1. CH$_{3}$N(ads) → CH$_{3}$(ads) + N(ads) on NiSi(010) (Ni/Si termination, b < a < c): optB88-vdW//rev-vdW-DF2 (remark: not checked against measurements) ΔE of reaction with adsorbates at infinite separation -0.43 eV
2. Al(N(CH$_{3}$)$_{2}$)2* + CuCl* → Al(N(CH$_{3}$)$_{2}$)2Cl* + Cu* on the Al/Cu-terminated (101) surface of θ-CuAl$_{2}$: optB88-vdW//rev-vdW-DF2 (remark: this method puts whole depositions too far uphill) ΔE of reaction with adsorbates at infinite separation -0.77 eV
3. elementary step C$_{2}$H$_{4}$_ad → 2 CH$_{2}$_ad on Al-terminated Ni$_{2}$Al$_{3}$(10$\bar{1}$1): RPBE//rev-vdW-DF2 (remark: not checked against measurements) ΔE of reaction with adsorbates at infinite separation -0.29 eV
4. amorphous Al2SiO5, reaction Si-O + HCl → Si-Cl + H-O of one molecule with one Si-O bond, at one 1.59 Å bond picked as typical, with the attacked Si bonded to 4 O, and the leaving O to 1 Si and 1 Al at an angle of 143° to the bond: r²SCAN on r²SCAN+rVV10 geometries (remark: the same calculation in r2SCAN+rVV10 missed its lab check on reaction energies; a learned potential made the glass; the search is unsure in glasses with a metal; the molecule splits at another bond first) Δ$_{r}$E relative to the infinitely separated molecule and glass, negative if exoergic 1.73 eV
5. splitting of CCHCHC* into CHCHC* + C* on Si-terminated MoSi$_{2}$(10$\bar{1}$1) (hexagonal phase): r²SCAN+rVV10//rev-vdW-DF2 (remark: not checked against measurements) ΔE of reaction with adsorbates at infinite separation -0.27 eV
6. clean monoclinic HfO$_{2}$($\bar{1}$11), reaction SiMe3Cl → SiMe3* + Cl* (dissociative adsorption), 1.31 nm² surface cell: r²SCAN+rVV10 (remark: not checked against measurements; the product has a lower form) reaction energy relative to the separated reactants -2.21 eV
7. loss of one I atom from adsorbed SiI$_{3}$N(CH$_{3}$)$_{2}$ to the Si/Ti-terminated Ti$_{5}$Si$_{3}$(0001) surface, leaving SiI$_{2}$N(CH$_{3}$)$_{2}$* and I*: r²SCAN+rVV10//rev-vdW-DF2 (remark: not checked against measurements; run without spin, with rev-vdW-DF2's change with spin added; the program warned about an electronic state) ΔE of reaction with adsorbates at infinite separation -4.07 eV
8. β-Si$_{3}$N$_{4}$(0001) with 6.0 × 10^14 cm⁻² NH$_{2}$ and 6.0 × 10^14 cm⁻² NH, etch step (*N)2TiF2 + HF(g) + H2O(g) → (*N)TiF3 + *NH + H2O(g) (HF breaking the Ti-N back bond, with H2O as the proton's relay; once the site has reacted with 1 HF; Ti in place of the reacting Si atom; the site also has a dative bond to *NH2), 1.50 nm² surface cell: HSE06-D3(BJ)//r²SCAN+rVV10 (remark: not checked against measurements) E$_{rxn}$, isolated reactants to isolated products -0.72 eV, reaction energy from the separated reactants to the adsorbed products, before desorption -1.22 eV
9. the reaction Rh(CH2CHCH2)* + H* → Rh* + CH3CHCH2* on Rh(100): rev-vdW-DF2 (remark: this method puts whole depositions too far uphill) ΔE of reaction with adsorbates at infinite separation 0.33 eV
10. conversion of adsorbed CH$_{3}$CH$_{2}$I to adsorbed C$_{2}$H$_{5}$ plus adsorbed iodine on Ru(0001) covered beforehand by 1.3 hfac per nm², 1.59 nm² cell, hfac: hexafluoroacetylacetonate: RPBE//rev-vdW-DF2 (remark: not checked against measurements) ΔE of reaction with adsorbates at infinite separation -1.10 eV
11. the reaction SiHN(CH2CH(CH3)(O))(CH3)2* → dmap* + SiH* on Ni(111), dmap: 1-dimethylamino-2-propoxide: optB88-vdW//rev-vdW-DF2 (remark: not checked against measurements) ΔE of reaction with adsorbates at infinite separation -0.43 eV
12. Si$_{3}$H$_{8}$* → SiH$_{3}$SiHSiH$_{3}$* + H* on TaSi$_{2}$(10$\bar{1}$2), Si-terminated, 7.9 CH$_{3}$ nm⁻² precoverage, surface cell area 1.53 nm²: r²SCAN+rVV10//rev-vdW-DF2 (remark: not checked against measurements; the surface itself rearranges; the layer rearranges into a lower form than its reference; an adsorbed state may be short-lived; it may split as it lands; the layer rearranges into a higher form than its reference, and a lower one may exist; the layer has a lower arrangement that the search missed) ΔE of reaction with adsorbates at infinite separation -0.62 eV
13. reaction Co(CH3N(CH2)CH2CH2N(CH3)CH3)* → Co* + CH3N(CH2)CH2CH2N(CH3)CH3* on Al/Co-terminated CoAl(110) precovered with 4.4 AlCl per nm², surface cell area 0.91 nm²: optB88-vdW//rev-vdW-DF2 (remark: this method puts whole depositions too far uphill) ΔE of reaction with adsorbates at infinite separation 0.38 eV
14. a-Ga$_{2}$O$_{3}$, reaction Ga-O + NH3 → Ga-NH2 + H-O of one molecule with one Ga-O bond, averaged over 3 representative bonds: rev-vdW-DF2 on r²SCAN+rVV10 geometries (remark: the same calculation in r2SCAN+rVV10 missed its lab check on reaction energies; a learned potential made the glass; the search is unsure in glasses with a metal; at some sites the attacked bond doesn't fully break; at some sites it includes a lasting rearrangement of the glass) Δ$_{r}$E relative to the infinitely separated molecule and glass, negative if exoergic 1.10 eV
15. amorphous TeO2, reaction Te-O + NH3 → Te-NH2 + H-O of one molecule with one Te-O bond, at one 1.99 Å bond picked as typical, with the attacked Te bonded to 4 O, and the leaving O to 2 Te at an angle of 123° to the bond: PBE0-D3(BJ) on r²SCAN+rVV10 geometries (remark: the same calculation in r2SCAN+rVV10 missed its lab check on reaction energies; a learned potential made the glass; other bonds change too; the attacked bond doesn't fully break) Δ$_{r}$E relative to the infinitely separated molecule and glass, negative if exoergic 0.63 eV
16. Al(N(CH$_{3}$)$_{2}$)3Cl* ⟶ Al(N(CH$_{3}$)$_{2}$)3* + Cl* over Al-terminated D023-ZrAl$_{3}$(110): optB88-vdW//rev-vdW-DF2 (remark: this method puts whole depositions too far uphill) ΔE of reaction with adsorbates at infinite separation -0.32 eV
17. SiH$_{4}$* → SiH$_{3}$* + H* on F-precovered, Si-terminated tetragonal WSi$_{2}$(112) (16.9 F/nm²), surface cell area 1.24 nm²: r²SCAN+rVV10//rev-vdW-DF2 (remark: not checked against measurements; the surface itself rearranges; the layer rearranges into a lower form than its reference; the layer rearranges into a higher form than its reference, and a lower one may exist; the layer has a lower arrangement that the search missed; may include a further rebuilding of the surface) ΔE of reaction with adsorbates at infinite separation 0.03 eV
18. amorphous SiBCN with 8% H (modelled as Si28B24N54C8H10), reaction B-N + CH3OH → B-OCH3 + H-N of one molecule with one B-N bond, lowest found in a search over such bonds: r²SCAN+rVV10 (remark: this method missed its lab check on reaction energies; the glass is a bond-switching model; this glass's gap and easiest reactions may be those of defects; the attacked bond doesn't fully break) Δ$_{r}$E relative to the infinitely separated molecule and glass, negative if exoergic -2.59 eV
19. H-free amorphous silicon oxycarbide with 9 at.% C (Si$_{42}$C$_{10}$O$_{64}$ model), reaction Si-O + CH3OH → Si-OCH3 + H-O of one molecule with one Si-O bond, attack on Si bonded to 3 O and 1 C, cleaving one typical 1.67 Å bond to O that bridges 2 Si at 131°: PBE0-D3(BJ) on r²SCAN+rVV10 geometries (remark: the same calculation in r2SCAN+rVV10 missed its lab check on reaction energies; the glass is a bond-switching model) Δ$_{r}$E relative to the infinitely separated molecule and glass, negative if exoergic 0.27 eV
20. reaction AlH(CH$_{3}$)$_{2}$* → AlH(CH$_{3}$)* + CH$_{3}$* on Al-terminated RuAl(100) precovered with 1.9 PF$_{3}$ per nm², surface cell area 1.07 nm²: RPBE//rev-vdW-DF2 (remark: this method puts whole depositions too far uphill; it may split as it lands) ΔE of reaction with adsorbates at infinite separation 0.30 eV
21. N$_{2}$H$_{4}$* → 2 NH$_{2}$* step on Mo(110) bearing an adlayer of 7.1 CO/nm², surface cell area 1.12 nm²: r²SCAN+rVV10//rev-vdW-DF2 (remark: not checked against measurements) ΔE of reaction with adsorbates at infinite separation -2.21 eV
22. 4H-SiC(000$\bar{1}$) with one H on each top C atom, etch step (*Si)3CH + Br(g) → (*Si)3C• + HBr(g) (Br• taking H), 0.98 nm² surface cell: RPBE//r²SCAN+rVV10 (remark: not checked against measurements; on the hexagonally stacked one of this polytype's two terraces; without the halogen atom's spin-orbit coupling) E$_{rxn}$, isolated reactants to isolated products 0.37 eV
23. a-Y$_{2}$O$_{3}$, reaction Y-O + HBr → Y-Br + H-O of one molecule with one Y-O bond, lowest of all such bonds tested: r²SCAN+rVV10 (remark: this method missed its lab check on reaction energies; a learned potential made the glass; the search is unsure in glasses with a metal; the attacked bond doesn't fully break; includes a lasting rearrangement of the glass) Δ$_{r}$E relative to the infinitely separated molecule and glass, negative if exoergic -1.66 eV
24. a-Si$_{4}$O$_{5}$N$_{2}$, reaction Si-N + HBr → Si-Br + H-N of one molecule with one Si-N bond, for one 1.62 Å Si–N bond chosen for its low-energy transition state, attacked Si coordinated by 4 N, leaving N by 2 Si, Si–N–Si angle 142°: r²SCAN+rVV10 (remark: this method missed its lab check on reaction energies; a learned potential made the glass; the attacked bond doesn't fully break) Δ$_{r}$E relative to the infinitely separated molecule and glass, negative if exoergic -0.72 eV
25. borophosphosilicate glass with three B and two P to 14 Si (modelled as Si28B6P4O75), reaction P=O + H2 → P(H)-OH of one molecule with one P=O bond, at one 1.46 Å bond picked for a low transition state, with the attacked P bonded to O at 1.46, O at 1.56, O at 1.57 and O at 1.58 Å, and the double bond's O to 1 P: r²SCAN+rVV10 (remark: this method missed its lab check on reaction energies; the glass is a bond-switching model) Δ$_{r}$E relative to the infinitely separated molecule and glass, negative if exoergic 0.37 eV
26. cleavage of PCH$_{3}$* into CH$_{3}$* and P* on Al/Cu-terminated η2-CuAl(001) (setting with b shortest and a longest): r²SCAN+rVV10//rev-vdW-DF2 (remark: not checked against measurements) ΔE of reaction with adsorbates at infinite separation -0.67 eV
27. Re(0001) with 8.6 F per nm² on its terrace, etch step *ReF4 + *F → ReF5(g) (the Re is an adatom, and takes F from the terrace), 1.05 nm² cell: rev-vdW-DF2//r²SCAN+rVV10 (remark: not checked against measurements; the open-shell product is less sure; the reference surface relaxed to a lower form; the surface rearranged as it relaxed) reaction energy including product desorption 3.04 eV, E$_{des}$ of the gaseous product 2.96 eV
28. amorphous SiOₓ with x = 1.5 (modelled as Si44O66), reaction Si-O + H2 → Si-H + H-O of one molecule with one Si-O bond, lowest found in a search over such bonds: r²SCAN on r²SCAN+rVV10 geometries (remark: the same calculation in r2SCAN+rVV10 missed its lab check on reaction energies; the glass is a bond-switching model) Δ$_{r}$E relative to the infinitely separated molecule and glass, negative if exoergic 0.70 eV
29. reaction H$_{2}$* + Br* → HBr* + H* on Si-terminated Mo$_{5}$Si$_{3}$(110): r²SCAN+rVV10//rev-vdW-DF2 (remark: not checked against measurements) ΔE of reaction with adsorbates at infinite separation 1.00 eV
30. a-ZrSiO$_{4}$, reaction Zr-O + NH3 → Zr-NH2 + H-O of one molecule with one Zr-O bond, one typical bond, r = 1.99 Å, θ(Zr–O–Zr) = 107°/119° to it, nearest neighbors of attacked Zr: 6 O, of leaving O: 3 Zr: r²SCAN+rVV10 (remark: this method missed its lab check on reaction energies; a learned potential made the glass; other bonds change too; the search is unsure in glasses with a metal; the attacked bond doesn't fully break) Δ$_{r}$E relative to the infinitely separated molecule and glass, negative if exoergic 1.01 eV
31. H/Si(110) at a coverage of one H on every top-layer Si atom, etch step (*Si)(*SiH)2SiH + F2(g) → (*Si)(*SiH)2SiF + HF(g) (F2 replacing H), 1.25 nm² surface cell: RPBE//r²SCAN+rVV10 (remark: not checked against measurements; the molecule's second half may instead land elsewhere or escape) reaction energy from separated reactants to adsorbed products -6.22 eV, desorption energy of the gas-phase product -0.02 eV
32. SiO$_{2}$ (amorphous, OH coverage 4.1 nm⁻²), reaction O-H* + O-In(OH)2* → (O)2In(OH)* + H2O (condensation; following O-H* + InMe3 → O-InMe2* + CH4 and then O-InMe2* + H2O → O-InMe(OH)* + CH4 and then O-InMe(OH)* + H2O → O-In(OH)2* + CH4; the grafted In is bonded to one O and one OH of the surface), 1.45 nm² supercell: HSE06-D3(BJ)//r²SCAN+rVV10 (remark: not checked against measurements; one patch of a glass that a learned potential made) reaction energy to the separated products 0.98 eV, ΔE$_{rxn}$ to the separated products at the best site found 0.89 eV, ΔE$_{rxn}$ to the adsorbed products, prior to product desorption 0.07 eV, gaseous product desorption energy 0.91 eV